Crystal & Space group & System & Theory & Remark & Result \\
\hline
orthorhombic ZrTiTaGe2 & Cmmm, orthorhombic & - & PET-OMat-S (machine-learned potential) & - & cell volume per atom 17.5 A^3/atom \\
orthorhombic YSc6GaN8 & Pmm2, orthorhombic & - & DFT-HSE06 & - & calculated largest energy gap near the Fermi level 1.161 eV; calculated HOMO-LUMO gap 1.161 eV \\
monoclinic NaLi3O4 & C2/m, monoclinic & - & SevenNet-l3i5 (machine-learned potential) & - & cell volume per atom 10.3 A^3/atom \\
monoclinic Ba2SnTe3 & C2/c, monoclinic & (001)-oriented surface, thickness t = 13.6 Å & DFT-r2SCAN & - & calculated band gap E_g 1.98 eV \\
gray tin (Sn) & - & (311)-oriented surface, 5.9 Å slab, dangling bonds saturated with H & r2SCAN+rVV10 & - & valence band maximum below the vacuum level 5.17 eV \\
orthorhombic BiInSe3 & Pnma, orthorhombic & (010)-oriented surface, thickness t = 4.1 Å & DFT-HSE06 & - & calculated direct band gap 2.479 eV \\
orthorhombic Y2ScN3 & Immm, orthorhombic & (010)-oriented surface, thickness t = 4.8 Å & MS-PBEl & doubtful: it includes the strain energy of another functional's geometry & surface energy γ 0.92 J m-2 \\
tetragonal La2Mn3RhP4 & P-4m2, tetragonal & - & DFT-r2SCAN & - & near-Fermi-level density of states (DOS, window half-width ≈ 0.4 eV) 0.752 states/eV per atom \\
Sc4CSe2S & Cmmm & - & PET-MAD-S 1.6 (machine-learned potential) & - & transverse elastic wave velocity in the polycrystal 3.767 km s⁻¹; Debye temperature derived from elastic moduli 473.5 K \\
Ba2Cd2Sb3 & C2/m & neutral Cd vacancy (site 2 of 2), 28-atom cell, from the pure elements & DFT-PBEsol & doubtful: it relaxed to a cell whose proportions differ from the given one's by over 8% & formation energy 1.53 eV \\
trigonal BaTiV2O8 & P-3m1, trigonal & - & r2SCAN+D3(BJ) & - & electron effective mass m* 1.08 m_e \\
rhombohedral Ba2CuZn & R3m, rhombohedral & (11-20)-oriented surface, thickness t = 8.9 Å & DFT-HSE06 & - & WF 2.48 eV \\
monoclinic CaTlI3 & P2_1/m, monoclinic & - & r2SCAN+rVV10 & - & mean spacing of neighbouring layers 7.052 Å \\
monoclinic Co3Ag2Al & C2/m, monoclinic & (100)-oriented surface, thickness t = 4.1 Å & DFT-r2SCAN & - & near-Fermi-level density of states (DOS, window half-width ≈ 0.2 eV) 0.674 states/eV per atom; spin polarisation of the electronic states near the Fermi level -50.98 %; maximum local spin moment 1.960 μB \\
KH3Cu2Se2O10 & C2/m & - & PBEsol0 & - & calculated HOMO-LUMO gap 4.543 eV; maximum local spin moment 0.788 μB \\
Ni5Ru3 & Amm2 & - & DFT-r2SCAN & - & cell volume per atom 11.7 A^3/atom \\
tetragonal MgCu2SnSe4 & I-4, tetragonal & - & DFT-HSE06 & doubtful & calculated largest energy gap near the Fermi level 1.095 eV \\
tetragonal TaNbPd & P4/nmm, tetragonal & (100)-oriented surface, thickness t = 6.5 Å & WC & - & calculated band gap E_g 0.00 eV \\
MgMn2O8 & P-3m1 & sheet, 1 layer & LDA+U & doubtful & direction-averaged hole mass m_h (harmonic mean) 2.052 m_e \\
tetragonal Mg3Zr & P4/mmm, tetragonal & - & rSCAN & - & near-Fermi-level density of states (DOS, window half-width ≈ 0.4 eV) 0.582 states/eV per atom \\
tetragonal Cu2MoSe4 & I-42m, tetragonal & atomically thin sheet, number of layers: 4 & r2SCAN+rVV10 & - & electron effective mass m* 0.90 m_e \\
hexagonal ScNi3Ga2 & P6_3/mmc, hexagonal & (10-10)-oriented surface, thickness t = 10.5 Å & MACE-MPA-0 (machine-learned potential) & - & surface energy γ 1.65 J m-2 \\
tetragonal Zr5Ti2N7 & I4/mmm, tetragonal & Ta_Zr (site 2 of 3), x_Ta = 20% & DFT-r2SCAN & - & lattice constant a 3.164 Å; cell length c 31.33 Å; mean dopant–neighbour distance over the 6 closest atoms 2.243 Å; relative change in mean atomic volume -2.026 % \\
rhombohedral Sc4Co2Cu & R-3m, rhombohedral & (0001)-oriented surface, thickness t = 21.1 Å & DFT-r2SCAN & - & near-Fermi-level density of states (DOS, window half-width ≈ 0.2 eV) 0.709 states/eV per atom \\
Mg2Pb5S5Se2 & Cm & neutral S vacancy (site 3 of 5), 42-atom cell, from the pure elements & DFT-r2SCAN & - & formation energy 2.26 eV \\
tetragonal Ba2Zn3In4Sn & P-4m2, tetragonal & - & DFT-HSE06 & - & near-Fermi-level density of states (DOS, window half-width ≈ 0.4 eV) 0.339 states/eV per atom \\
fcc Rh & - & (001)-oriented surface, thickness t = 17.0 Å & MEAM (force field) & - & surface energy γ 2.91 J m-2 \\
triclinic AgSbS2 & P-1, triclinic & Mn_Ag (2-fold site), 1 of 8 replaced & SevenNet-0+D3(BJ) (machine-learned potential) & doubtful: it relaxed to a cell whose proportions differ from the given one's by over 8% & substitution energy E_sub -0.77 eV \\
monoclinic Al5P3As2 & Cm, monoclinic & (010)-oriented surface, thickness t = 7.8 Å & mBEEF & - & electron affinity (EA) 4.32 eV \\
trigonal SnP2O6F2 & P-3, trigonal & - & HLE17 & doubtful & direction-averaged hole mass m_h (harmonic mean) 4.491 m_e \\
orthorhombic In4P3Sb & Amm2, orthorhombic & - & DFT-r2SCAN & - & lattice constant a 4.290 Å; lattice constant b 17.14 Å; cell length c 12.12 Å \\
tetragonal PdNi2Ge2Si & P4mm, tetragonal & - & OFR2 & - & near-Fermi-level density of states (DOS, window half-width ≈ 0.4 eV) 0.442 states/eV per atom \\